Relaxed structures from a DFT study of interstitial B in YAl3N4 (Cm)

They can include metastable forms and reference structures, such as a clean host or a free molecule. Learned potentials proposed many of the starting structures, and made any amorphous part.

A periodic cell (Al54BN72Y18, charge +2, atomic moments summing to 0.6 μB), relaxed in r2SCAN:
145
Lattice="-6.4205 -3.2708 -10.0826 -5.9223 -11.4476 0.0128 -11.8446 6.5415 0.0256" pbc="T T T"
Y -12.453 -11.677 -10.015
Y -18.302 -9.773 -10.048
Y -18.219 -6.497 -10.017
Y -18.209 -3.147 -10.001
Y -18.388 0.252 -10.026
B -23.43 -8.175 -9.669
N -11.834 -13.468 -8.872
N -9.98 -4.845 -8.88
Y -8.134 -3.322 -8.891
N -17.712 2.04 -8.874
N -12.302 -6.666 -8.759
N -12.517 -3.285 -8.801
N -9.908 -1.735 -8.849
N -12.14 -9.983 -8.737
N -17.995 -8.158 -8.701
N -18.093 -4.836 -8.701
N -18.095 -1.412 -8.709
N -12.232 0.039 -8.735
N -15.401 -9.867 -8.592
N -9.506 -8.142 -8.568
N -15.458 -6.533 -8.603
N -15.555 -3.239 -8.587
N -15.365 -0.001 -8.562
N -21.035 -8.164 -8.511
N -21.257 -4.881 -8.52
Al -10.591 -6.522 -8.059
Al -10.864 -3.284 -8.051
Al -10.451 -9.809 -7.969
Al -16.328 -8.195 -7.95
Al -21.951 -6.575 -8.014
Al -10.525 -0.055 -8.04
Al -16.033 1.692 -8.037
Al -16.413 -4.897 -7.936
Al -16.405 -1.58 -7.927
Al -13.636 -9.862 -7.633
Al -13.735 -6.566 -7.618
Al -13.853 -3.273 -7.599
Al -19.556 -1.573 -7.587
Al -13.633 -0.031 -7.573
Al -19.363 -8.166 -7.497
Al -19.506 -4.849 -7.547
Al -6.717 -4.977 -7.214
Al -6.685 -1.626 -7.185
N -13.348 -11.491 -6.638
N -13.587 -8.236 -6.63
N -19.421 -6.503 -6.559
N -13.638 -4.929 -6.605
N -7.338 -3.282 -6.607
N -19.398 -3.202 -6.589
N -13.581 -1.647 -6.58
N -13.505 1.619 -6.586
N -7.423 -6.541 -6.546
N -11.098 -6.505 -6.163
N -11.111 -3.29 -6.155
N -5.099 -1.61 -6.163
N -10.982 -9.732 -6.082
N -16.968 -8.187 -6.059
N -11.019 -0.046 -6.125
N -16.958 1.59 -6.142
N -16.965 -4.914 -6.049
N -16.867 -1.685 -6.017
Al -11.962 -8.135 -5.62
Al -12.004 -4.907 -5.606
Al -11.951 -1.65 -5.585
Al -11.891 1.597 -5.556
Al -11.858 -11.276 -5.473
Al -17.825 -6.534 -5.506
Al -17.813 -3.281 -5.526
Al -5.863 -3.3 -5.373
Al -17.769 -0.167 -5.38
Y -9.102 -3.268 -5.195
Y -9.133 -6.511 -5.143
Y -9.048 0.003 -5.102
Y -9.047 -9.777 -4.997
Y -20.92 -6.529 -4.963
Y -14.996 1.545 -4.992
Y -15.042 -8.13 -4.95
Y -15.069 -4.91 -4.915
Y -14.967 -1.726 -4.867
N -9.028 -4.872 -3.78
N -9.02 -1.672 -3.779
N -8.998 -11.434 -3.66
N -9.014 -8.087 -3.713
N -9.047 1.617 -3.7
N -14.959 3.221 -3.705
N -12.34 -8.135 -3.6
N -12.311 -4.911 -3.558
N -12.305 -1.667 -3.556
N -14.941 -0.041 -3.585
N -6.378 0.02 -3.606
N -6.304 -6.557 -3.495
N -18.203 -6.539 -3.452
N -15.043 -6.51 -3.521
N -15.012 -3.353 -3.457
N -6.329 -3.307 -3.54
N -12.28 1.609 -3.546
N -18.19 -3.28 -3.439
Al -7.33 -8.159 -2.91
Al -13.275 -6.52 -2.886
Al -7.353 -4.927 -2.95
Al -7.335 -1.644 -2.949
Al -13.209 -0.023 -2.865
Al -7.341 1.661 -2.933
Al -13.239 3.233 -2.918
Al -7.31 -11.449 -2.835
Al -13.234 -3.302 -2.844
Al -10.554 -8.123 -2.652
Al -10.498 -4.897 -2.616
Al -4.579 -3.319 -2.578
Al -10.486 -1.656 -2.608
Al -4.629 0.015 -2.649
Al -10.508 1.609 -2.553
Al -16.404 -0.018 -2.458
Al -16.488 -6.555 -2.383
Al -16.482 -3.277 -2.352
N -10.467 -9.782 -1.736
N -4.556 -1.636 -1.743
N -10.408 -6.531 -1.611
N -10.375 -3.281 -1.616
N -10.374 -0.038 -1.599
N -4.447 -4.905 -1.546
N -10.439 3.218 -1.491
N -16.317 -1.617 -1.419
N -7.917 -8.182 -1.086
N -7.907 -4.928 -1.11
N -7.882 -1.649 -1.111
N -7.89 1.642 -1.086
N -13.852 3.266 -1.092
N -13.836 -6.539 -1.024
N -16.477 -4.894 -1.032
N -13.768 -3.272 -0.978
N -13.749 0.009 -0.999
N -1.991 -0.015 -1.025
Al -8.901 -9.776 -0.706
Al -2.995 -1.687 -0.73
Al -8.793 -6.557 -0.58
Al -8.759 -3.28 -0.581
Al -8.745 -0.013 -0.564
Al -2.829 -4.905 -0.532
Al -14.64 -1.609 -0.472
Al -8.777 3.243 -0.526
Al -14.604 -4.894 -0.442
Y -5.992 -5.049 0.007
Y -5.935 -1.706 0.009
Y -5.93 1.663 -0.001

A periodic cell (Al27BN36Y9, charge -1), relaxed in r2SCAN with forces of up to 0.16 eV/Å left:
73
Lattice="0 -9.8123 0 9.1326 0 5.0285 -8.6343 -4.9061 5.0669" pbc="T T T"
Y 0.165 -0.069 0.103
N -0.048 -1.793 1.341
N 0.075 -8.178 1.402
N 0.088 -4.955 1.388
B 2.693 -0.039 1.553
Al 1.796 -4.935 2.123
Al 1.641 -1.838 2.079
Al 1.705 -8.058 2.282
Al -1.398 -8.176 2.517
Al -1.399 -4.915 2.507
Al -1.452 -1.684 2.496
N -1.263 -9.841 3.447
N 4.71 -4.897 3.433
N 4.817 -1.591 3.416
N 4.858 -8.134 3.5
N -1.339 -6.541 3.53
N -1.336 -3.295 3.523
N -4.682 -6.618 3.821
N -4.685 -3.191 3.77
N -4.647 -9.811 3.944
N 7.33 -9.793 4.035
N 1.192 -4.907 3.993
N 1.185 -1.673 3.96
N 1.123 -8.113 4.094
Al -5.423 -4.915 4.217
Al -5.529 -11.437 4.421
Al -5.544 -8.193 4.447
Al 0.33 -9.82 4.49
Al 6.419 -8.153 4.545
Al 6.315 -4.908 4.462
Al 0.301 -3.279 4.538
Al 6.394 -1.62 4.505
Al 0.279 -6.51 4.585
Y 3.185 -8.209 4.926
Y 3.191 -1.601 4.905
Y 3.16 -4.919 5.005
Y -2.896 -13.161 5.145
Y -8.601 -11.487 5.083
Y -2.735 -9.814 5.061
Y -2.882 -6.438 5.14
N -4.716 -4.668 6.003
N 3.325 -9.816 6.326
N 3.364 -6.589 6.293
N 3.35 -3.225 6.256
N -2.572 -11.459 6.399
N -2.58 -8.148 6.375
N 0.066 -9.81 6.519
N 6.033 -8.191 6.507
N -2.196 -4.899 6.454
N 6.001 -4.906 6.471
N 5.994 -1.615 6.473
N 0.194 -13.024 6.551
N -5.857 -11.435 6.587
N -5.852 -8.252 6.562
N 0.183 -6.565 6.586
Al 5.049 -3.227 7.023
Al -0.86 -11.455 7.147
Al 5.027 -9.812 7.097
Al -0.873 -8.149 7.129
Al 5.062 -6.587 7.054
Al -0.602 -4.887 7.231
Al -4.036 -11.453 7.528
Al 1.851 -9.808 7.452
Al -4.03 -8.167 7.525
Al 1.929 -6.585 7.469
Al 1.935 -3.211 7.454
Al -3.604 -4.824 7.609
N 2.007 -4.887 8.39
N 1.993 -11.412 8.47
N 1.99 -8.2 8.471
N -1.38 -11.413 9.031
N -1.446 -8.183 8.996
Y 0.463 -8.279 10.053

A periodic cell (Al54BN72Y18, charge -1), relaxed in r2SCAN:
145
Lattice="-6.4205 -3.2708 -10.0826 -5.9223 -11.4476 0.0128 -11.8446 6.5415 0.0256" pbc="T T T"
Y -12.333 -11.461 -10.066
Y -12.367 -8.19 -10.059
Y -12.33 -4.897 -10.064
Y -18.381 -9.722 -9.992
Y -18.412 -6.636 -9.984
Y -18.125 3.218 -9.988
N -20.238 -7.946 -9.11
N -12.231 -13.074 -8.685
N -12.147 -9.828 -8.717
N -17.732 -8.187 -8.674
N -12.15 -6.547 -8.741
N -18.09 -4.958 -8.702
N -12.191 -3.24 -8.74
N -18.131 -1.697 -8.718
N -12.175 0.043 -8.73
N -18.289 1.5 -8.731
N -15.313 -9.854 -8.57
N -9.507 -8.169 -8.613
N -15.311 -6.507 -8.563
N -21.358 -4.871 -8.553
N -9.564 -4.898 -8.605
N -15.44 -3.296 -8.588
N -9.53 -1.628 -8.6
N -15.461 -0.086 -8.585
B -21.465 -8.2 -8.475
Al -10.453 -9.801 -7.974
Al -10.469 -6.545 -7.985
Al -16.381 -4.94 -7.968
Al -10.496 -3.254 -7.982
Al -16.427 -1.692 -7.981
Al -10.464 0.031 -7.985
Al -16.591 1.443 -7.993
Al -16.136 -8.176 -7.934
Al -10.592 -12.951 -7.8
Al -13.61 -9.843 -7.593
Al -13.599 -6.514 -7.607
Al -19.572 -4.928 -7.586
Al -7.846 -4.939 -7.608
Al -13.666 -3.254 -7.627
Al -19.6 -1.658 -7.589
Al -7.784 -1.635 -7.595
Al -13.661 0.016 -7.62
Al -19.13 -8.102 -7.498
N -13.554 -11.442 -6.574
N -13.528 -8.172 -6.644
N -7.686 -6.577 -6.606
N -13.494 -4.88 -6.644
N -19.47 -3.292 -6.601
N -7.662 -3.29 -6.629
N -13.532 -1.618 -6.64
N -13.463 1.663 -6.634
N -19.332 -6.503 -6.539
N -11.039 -9.808 -6.09
N -16.927 -8.171 -6.052
N -11.052 -6.539 -6.119
N -16.92 -4.88 -6.087
N -11.038 -3.251 -6.116
N -17.009 -1.636 -6.109
N -11.028 0.007 -6.119
N -17.052 1.594 -6.095
N -5.235 -1.576 -5.978
Al -11.92 -8.179 -5.6
Al -6.07 -6.564 -5.584
Al -11.913 -4.889 -5.605
Al -17.853 -3.279 -5.579
Al -6.055 -3.274 -5.587
Al -11.928 -1.615 -5.612
Al -11.893 1.63 -5.562
Al -11.973 -11.409 -5.5
Al -17.775 -6.502 -5.503
Y -20.959 -6.551 -5.066
Y -15.067 -1.587 -5.066
Y -15.063 1.673 -5.117
Y -9.103 -9.824 -4.998
Y -14.998 -8.203 -5.002
Y -9.156 -6.55 -4.983
Y -14.989 -4.891 -5.044
Y -9.135 -3.277 -4.993
Y -9.136 -0.018 -4.996
N -8.968 -11.488 -3.674
N -14.905 -6.54 -3.712
N -14.917 -3.222 -3.749
N -14.927 0.059 -3.714
N -8.983 1.619 -3.654
N -14.924 3.269 -3.712
N -12.229 -8.198 -3.579
N -8.997 -8.186 -3.647
N -6.346 -6.543 -3.558
N -12.239 -4.897 -3.587
N -9.017 -4.91 -3.636
N -12.224 -1.592 -3.602
N -8.996 -1.65 -3.642
N -12.23 1.644 -3.551
N -18.138 -6.539 -3.514
N -18.172 -3.266 -3.547
N -6.339 -3.284 -3.541
N -6.329 0.013 -3.51
Al -13.18 -6.576 -2.984
Al -13.187 -3.205 -3.02
Al -13.223 0.03 -2.958
Al -13.219 3.277 -2.952
Al -7.287 -8.178 -2.92
Al -19.106 -4.913 -2.89
Al -7.307 -4.909 -2.91
Al -7.29 -1.644 -2.911
Al -7.284 1.626 -2.911
Al -16.37 -6.545 -2.573
Al -4.542 -3.267 -2.591
Al -16.381 -3.246 -2.603
Al -16.406 0.027 -2.587
Al -4.534 -0.014 -2.577
Al -10.474 1.632 -2.563
Al -10.472 -8.182 -2.531
Al -10.494 -4.9 -2.517
Al -10.485 -1.643 -2.536
N -10.314 -9.836 -1.575
N -16.235 -4.88 -1.633
N -4.454 -4.9 -1.598
N -16.293 -1.612 -1.607
N -4.407 -1.636 -1.589
N -10.352 0.007 -1.567
N -10.355 3.273 -1.597
N -10.407 -6.554 -1.525
N -10.408 -3.262 -1.525
N -13.78 -3.174 -1.25
N -13.777 -6.624 -1.197
N -7.848 -8.172 -1.058
N -7.852 -1.644 -1.053
N -13.784 0.023 -1.09
N -7.845 1.623 -1.053
N -13.806 3.265 -1.093
N -7.885 -4.91 -1.049
N -1.842 -0.001 -1.044
Al -14.524 -4.909 -0.806
Al -2.838 -4.905 -0.583
Al -14.666 -1.623 -0.615
Al -2.787 -1.624 -0.558
Al -8.746 3.261 -0.584
Al -8.698 -9.827 -0.537
Al -8.762 -6.551 -0.521
Al -8.767 -3.266 -0.519
Al -8.734 -0.007 -0.539
Y -11.865 -0.072 0.022
Y -5.902 1.678 0.008
Y -11.888 3.181 -0.024

A periodic cell (Al27BN36Y9, charge -1), relaxed in r2SCAN with forces of up to 0.10 eV/Å left:
73
Lattice="0 -9.8123 0 9.1326 0 5.0285 -8.6343 -4.9061 5.0669" pbc="T T T"
Y -0.022 -6.538 0.041
Y -0.177 -3.157 0.11
Y -0.17 -0.107 0.113
N 0.133 -8.2 1.358
N 0.131 -4.875 1.358
N 0.648 -1.634 1.378
Al 1.848 -8.188 2.104
Al 1.847 -4.888 2.104
Al 2.232 -1.634 2.189
Al -1.305 -8.19 2.514
Al -1.306 -4.886 2.515
Al -0.705 -1.637 2.618
N 4.604 -1.635 3.17
N 4.708 -8.148 3.438
N 4.707 -4.935 3.436
N -1.052 -9.813 3.5
N -1.216 -6.539 3.479
N -1.052 -3.268 3.508
N 1.385 -11.447 4.044
N 1.314 -8.15 3.989
N -4.731 -6.538 4.04
N 1.315 -4.929 3.99
N -4.748 -13.115 4.075
N -4.75 -9.77 4.074
Al 6.293 -1.632 4.232
Al 6.311 -8.181 4.424
Al 6.31 -4.899 4.422
Al 0.403 -6.539 4.509
Al -5.589 -11.443 4.553
Al 0.503 -9.801 4.576
Al -5.635 -8.165 4.602
Al -5.632 -4.912 4.601
Al 0.504 -3.28 4.58
Y -2.702 -9.858 4.946
Y -2.703 -3.228 4.95
Y 3.225 -8.144 5.059
Y -2.763 -6.541 5.067
Y 3.227 -4.925 5.06
Y 3.424 -1.627 5.115
N 7.235 -1.649 6.138
N -2.537 -8.247 6.296
N -2.535 -4.838 6.304
B 5.872 -1.623 6.306
N -2.589 -11.448 6.374
N 3.239 -9.755 6.433
N 3.243 -3.312 6.432
N 0.104 -9.828 6.544
N 0.091 -6.54 6.515
N 3.31 -6.536 6.456
N 0.107 -3.251 6.546
N -5.721 -14.621 6.571
N -5.858 -11.445 6.556
N -5.719 -8.269 6.569
N 5.983 -8.18 6.596
N 5.982 -4.894 6.596
Al -0.889 -11.446 7.146
Al -0.859 -8.213 7.09
Al -0.855 -4.868 7.094
Al 5.005 -6.536 7.211
Al 4.861 -9.687 7.284
Al 4.866 -3.382 7.285
Al -3.996 -8.257 7.445
Al -3.998 -4.824 7.446
Al -4.072 -11.447 7.491
Al 1.799 -13.088 7.572
Al 1.796 -9.797 7.572
Al 1.82 -6.537 7.575
N 1.959 -11.443 8.529
N 1.877 -8.171 8.584
N 1.882 -4.904 8.583
N -1.498 -8.219 8.87
N -1.49 -4.86 8.875
N -1.441 -11.444 9.026

A periodic cell (Al54BN72Y18, charge -1), relaxed in r2SCAN with forces of up to 0.13 eV/Å left:
145
Lattice="-6.4205 -3.2708 -10.0826 -5.9223 -11.4476 0.0128 -11.8446 6.5415 0.0256" pbc="T T T"
Y -12.36 -8.184 -10.058
Y -18.418 -9.698 -10.02
Y -23.959 -8.176 -10.036
Y -18.418 -6.646 -10.012
N -20.146 -8.203 -9.017
B -21.511 -8.185 -8.849
N -12.114 -6.535 -8.753
N -12.176 -3.239 -8.757
N -12.261 -13.05 -8.71
N -12.105 -9.835 -8.737
N -17.631 -8.175 -8.748
N -18.074 -4.958 -8.739
N -18.113 -1.653 -8.744
N -12.157 0.071 -8.747
N -18.192 1.596 -8.705
N -15.255 -9.873 -8.583
N -9.483 -8.183 -8.627
N -15.261 -6.483 -8.575
N -21.349 -4.941 -8.564
N -9.518 -4.893 -8.615
N -15.43 -3.262 -8.6
N -9.524 -1.63 -8.612
N -15.459 0.017 -8.566
Al -10.422 -9.822 -7.986
Al -16.061 -8.178 -7.983
Al -10.435 -6.543 -8
Al -16.366 -4.931 -7.995
Al -10.482 -3.255 -7.997
Al -16.416 -1.643 -7.995
Al -10.446 0.038 -8.001
Al -10.628 -12.982 -7.87
Al -16.568 1.532 -7.852
Al -13.563 -9.86 -7.607
Al -13.562 -6.502 -7.615
Al -19.549 -4.947 -7.608
Al -7.799 -4.9 -7.617
Al -13.65 -3.249 -7.639
Al -19.583 -1.645 -7.614
Al -7.791 -1.638 -7.61
Al -13.633 0.036 -7.625
Al -18.983 -8.191 -7.494
N -13.499 -8.179 -6.675
N -13.488 -4.872 -6.651
N -19.461 -3.297 -6.652
N -13.507 -1.611 -6.668
N -13.506 -11.453 -6.581
N -19.331 -6.552 -6.608
N -7.666 -6.561 -6.633
N -7.638 -3.269 -6.61
N -13.415 1.627 -6.597
N -11.008 -9.82 -6.106
N -16.939 -8.191 -6.105
N -11.043 -6.538 -6.136
N -16.926 -4.886 -6.12
N -11.026 -3.258 -6.132
N -17.003 -1.626 -6.128
N -10.984 -0.014 -6.123
N -5.148 -1.613 -6.03
N -17.054 1.59 -6.013
Al -11.898 -8.187 -5.613
Al -6.071 -6.57 -5.568
Al -17.774 -6.518 -5.552
Al -11.91 -4.888 -5.612
Al -17.85 -3.272 -5.621
Al -6.036 -3.269 -5.56
Al -11.91 -1.622 -5.624
Al -11.92 -11.432 -5.526
Al -11.861 1.593 -5.545
Y -14.997 -8.239 -5.055
Y -20.892 -6.557 -5.056
Y -14.999 -4.891 -5.058
Y -15.048 -1.568 -5.102
Y -15.031 1.678 -5.105
Y -9.068 -9.815 -5.013
Y -9.148 -6.536 -5.007
Y -9.133 -3.278 -4.997
Y -9.089 -0.033 -5.003
N -14.905 -6.577 -3.782
N -14.909 -3.197 -3.792
N -8.956 -11.478 -3.688
N -9.01 -8.169 -3.674
N -14.925 0.056 -3.715
N -8.981 1.608 -3.666
N -14.92 3.264 -3.699
N -12.228 -8.203 -3.599
N -18.174 -6.572 -3.592
N -6.357 -6.541 -3.561
N -12.245 -4.9 -3.605
N -9.021 -4.907 -3.641
N -18.207 -3.242 -3.622
N -8.995 -1.658 -3.639
N -12.222 -1.603 -3.606
N -12.224 1.625 -3.554
N -6.335 -3.273 -3.539
N -6.319 -0.001 -3.538
Al -13.196 -6.578 -3.018
Al -13.201 -3.216 -3.027
Al -13.222 0.011 -2.961
Al -13.209 3.259 -2.953
Al -7.302 -8.17 -2.945
Al -19.078 -4.914 -2.909
Al -7.311 -4.905 -2.913
Al -7.289 -1.644 -2.911
Al -7.277 1.628 -2.932
Al -16.401 -6.565 -2.671
Al -16.42 -3.236 -2.697
Al -10.476 -8.181 -2.551
Al -4.541 -3.268 -2.589
Al -16.409 0.025 -2.596
Al -4.521 -0.014 -2.593
Al -10.473 1.624 -2.574
Al -10.501 -4.904 -2.526
Al -10.487 -1.641 -2.54
N -16.331 -4.894 -1.856
N -10.315 -9.837 -1.592
N -4.448 -4.903 -1.598
N -16.309 -1.63 -1.641
N -4.392 -1.634 -1.6
N -10.349 0.007 -1.571
N -10.371 3.277 -1.631
N -10.415 -6.558 -1.538
N -10.413 -3.262 -1.525
N -13.811 -6.59 -1.246
N -13.802 -3.212 -1.25
N -7.86 -8.176 -1.087
N -7.882 -4.908 -1.056
N -7.851 -1.632 -1.059
N -13.791 -0.005 -1.094
N -1.827 -0.003 -1.073
N -7.842 1.646 -1.067
N -13.776 3.26 -1.087
Al -14.662 -4.893 -0.833
Al -8.69 -9.839 -0.562
Al -2.823 -4.912 -0.59
Al -14.683 -1.658 -0.648
Al -2.766 -1.615 -0.579
Al -8.749 3.296 -0.637
Al -8.77 -6.553 -0.535
Al -8.764 -3.261 -0.523
Al -8.73 0.01 -0.549
Y -5.929 -8.177 -0.018
Y -5.901 -1.623 0.001
Y -11.866 -0.045 0.014
Y -5.893 1.691 0
Y -11.853 3.258 -0.006

A periodic cell (Al27BN36Y9, atomic moments summing to 0.6 μB), relaxed in r2SCAN with forces of up to 0.23 eV/Å left:
73
Lattice="0 -9.8123 0 9.1326 0 5.0285 -8.6343 -4.9061 5.0669" pbc="T T T"
Y 0.003 -6.539 0.029
Y -0.149 -9.897 0.096
Y -0.165 -3.189 0.103
N 0.144 -8.2 1.349
N 0.147 -4.883 1.36
N 0.524 -1.633 1.39
Al 1.852 -8.195 2.102
Al 1.858 -4.892 2.109
Al 2.116 -1.642 2.169
Al -1.312 -8.179 2.49
Al -1.312 -4.901 2.496
Al -0.79 -1.663 2.629
N 4.716 -8.154 3.443
N 4.717 -4.938 3.438
N 4.721 -1.641 3.393
N -1.105 -9.828 3.471
N -1.207 -6.543 3.464
N -1.085 -3.285 3.508
N -4.729 -9.766 4.036
N 1.287 -8.161 3.97
N -4.717 -6.538 4.024
N 1.316 -4.928 3.986
N 1.358 -1.642 4.034
N -4.741 -13.127 4.081
Al 6.444 -1.641 4.144
Al 6.32 -8.159 4.433
Al 6.324 -4.922 4.419
Al -5.577 -11.441 4.527
Al 0.401 -6.537 4.494
Al 0.47 -9.795 4.551
Al -5.614 -8.158 4.591
Al -5.614 -4.925 4.604
Al 0.482 -3.299 4.571
Y -2.717 -9.834 4.982
Y 3.196 -8.099 5.03
Y -2.751 -6.535 5.04
Y -2.712 -3.254 4.995
Y 3.303 -11.417 5.136
Y 3.23 -4.905 5.054
N 7.081 -1.768 6.003
N -2.556 -8.209 6.321
N -2.55 -4.876 6.339
N -2.583 -11.447 6.375
N 3.217 -9.703 6.406
N 3.273 -3.296 6.431
N -5.845 -11.447 6.548
N 0.095 -9.827 6.511
N 0.099 -6.541 6.507
N 3.314 -6.513 6.45
N 0.113 -3.255 6.529
N -5.723 -14.684 6.605
N -5.721 -8.22 6.599
N 5.996 -8.127 6.555
N 6 -4.921 6.568
B 5.92 -11.405 6.667
Al -0.879 -11.446 7.138
Al -0.847 -8.216 7.063
Al -0.842 -4.866 7.081
Al 4.854 -9.586 7.226
Al 5.019 -6.524 7.183
Al 4.887 -3.458 7.292
Al -4.063 -11.451 7.492
Al -3.986 -8.232 7.502
Al -3.988 -4.856 7.507
Al 1.814 -13.088 7.567
Al 1.789 -9.774 7.56
Al 1.833 -6.533 7.574
N 1.971 -11.429 8.501
N 1.893 -8.162 8.589
N 1.899 -4.898 8.587
N -1.453 -8.251 8.844
N -1.453 -4.841 8.876
N -1.416 -11.447 9.014

A periodic cell (Al54BN72Y18, atomic moments summing to 0.6 μB), relaxed in r2SCAN with forces of up to 0.17 eV/Å left:
145
Lattice="-6.4205 -3.2708 -10.0826 -5.9223 -11.4476 0.0128 -11.8446 6.5415 0.0256" pbc="T T T"
Y -12.376 -8.162 -10.055
Y -12.345 -4.89 -10.065
Y -12.333 -1.594 -10.063
Y -18.413 -9.734 -9.99
Y -24.118 -8.167 -9.998
Y -18.399 -6.615 -9.987
Y -18.286 -3.308 -10.048
N -20.291 -8.282 -9.107
N -12.295 -13.013 -8.724
N -12.151 -9.802 -8.716
N -17.732 -8.175 -8.708
N -12.148 -6.528 -8.73
N -18.101 -4.944 -8.705
N -12.195 -3.243 -8.732
N -18.128 -1.659 -8.706
N -12.183 0.048 -8.718
N -18.187 1.594 -8.695
N -15.318 -9.858 -8.57
N -9.503 -8.162 -8.606
N -15.317 -6.499 -8.562
N -21.364 -4.866 -8.565
N -9.532 -4.894 -8.602
N -15.448 -3.282 -8.583
N -9.551 -1.63 -8.6
N -15.467 -0.042 -8.558
B -21.444 -8.159 -8.421
Al -10.459 -9.778 -7.978
Al -16.131 -8.178 -7.963
Al -10.464 -6.535 -7.981
Al -16.389 -4.931 -7.969
Al -10.499 -3.259 -7.978
Al -16.427 -1.676 -7.965
Al -10.472 0.028 -7.975
Al -10.657 -12.875 -7.895
Al -16.57 1.434 -7.833
Al -13.613 -9.838 -7.589
Al -13.603 -6.507 -7.6
Al -19.578 -4.92 -7.582
Al -7.807 -4.91 -7.6
Al -13.67 -3.255 -7.618
Al -19.601 -1.644 -7.583
Al -7.816 -1.619 -7.603
Al -13.661 0.009 -7.601
Al -19.008 -8.202 -7.421
N -13.544 -11.444 -6.577
N -13.549 -8.169 -6.639
N -7.673 -6.558 -6.608
N -19.374 -6.55 -6.586
N -13.51 -4.878 -6.635
N -19.476 -3.289 -6.599
N -7.65 -3.264 -6.624
N -13.538 -1.625 -6.629
N -13.45 1.613 -6.576
N -11.051 -9.812 -6.103
N -16.997 -8.188 -6.086
N -11.061 -6.54 -6.119
N -16.952 -4.892 -6.091
N -11.041 -3.261 -6.113
N -17.009 -1.638 -6.088
N -5.176 -1.602 -6.052
N -11.01 -0.015 -6.101
N -17.065 1.579 -5.998
Al -11.935 -8.181 -5.601
Al -11.925 -4.891 -5.602
Al -17.863 -3.279 -5.572
Al -6.054 -3.271 -5.571
Al -11.927 -1.629 -5.603
Al -11.957 -11.426 -5.525
Al -6.083 -6.579 -5.535
Al -17.806 -6.506 -5.512
Al -11.89 1.582 -5.516
Y -15.051 1.66 -5.064
Y -9.125 -9.819 -5.004
Y -15.048 -8.211 -5.024
Y -20.948 -6.549 -5.04
Y -9.166 -6.542 -4.992
Y -15.014 -4.893 -5.048
Y -9.137 -3.283 -4.994
Y -15.063 -1.601 -5.043
Y -9.11 -0.028 -4.984
N -8.987 -11.478 -3.674
N -9.016 -8.181 -3.659
N -14.932 -6.551 -3.73
N -14.93 -3.244 -3.722
N -14.93 0.04 -3.684
N -8.997 1.626 -3.656
N -14.924 3.272 -3.685
N -12.239 -8.206 -3.591
N -12.255 -4.902 -3.587
N -9.03 -4.912 -3.632
N -9.008 -1.663 -3.634
N -12.237 -1.605 -3.588
N -6.361 -6.556 -3.531
N -18.16 -6.541 -3.523
N -18.186 -3.274 -3.539
N -6.344 -3.278 -3.54
N -6.337 -0.004 -3.535
N -12.236 1.632 -3.53
Al -13.19 -6.589 -3.017
Al -13.195 -3.216 -3.008
Al -7.315 -8.183 -2.921
Al -19.128 -4.913 -2.893
Al -7.321 -4.911 -2.904
Al -7.301 -1.651 -2.906
Al -13.225 0.013 -2.934
Al -7.289 1.626 -2.924
Al -13.218 3.27 -2.927
Al -16.388 -6.557 -2.578
Al -16.404 -3.252 -2.593
Al -4.555 -3.271 -2.58
Al -16.414 0.018 -2.568
Al -4.553 -0.016 -2.577
Al -10.48 1.623 -2.552
Al -10.488 -8.181 -2.537
Al -10.511 -4.907 -2.516
Al -10.495 -1.646 -2.531
N -10.343 -9.837 -1.58
N -16.256 -4.903 -1.609
N -4.453 -4.903 -1.586
N -16.299 -1.628 -1.594
N -4.42 -1.639 -1.588
N -10.359 0.001 -1.561
N -10.371 3.268 -1.589
N -10.431 -6.556 -1.526
N -10.424 -3.266 -1.512
N -13.787 -6.623 -1.237
N -13.782 -3.197 -1.216
N -7.892 -8.176 -1.07
N -7.865 -1.643 -1.051
N -13.788 0.011 -1.071
N -1.879 -0.002 -1.052
N -7.85 1.625 -1.058
N -13.791 3.268 -1.068
N -7.897 -4.911 -1.045
Al -14.526 -4.909 -0.876
Al -2.833 -4.904 -0.569
Al -14.679 -1.625 -0.601
Al -2.806 -1.63 -0.558
Al -8.75 3.259 -0.605
Al -8.732 -9.822 -0.54
Al -8.79 -6.548 -0.527
Al -8.775 -3.265 -0.517
Al -8.742 -0.005 -0.538
Y -5.962 -8.131 -0.015
Y -11.871 3.241 0.018
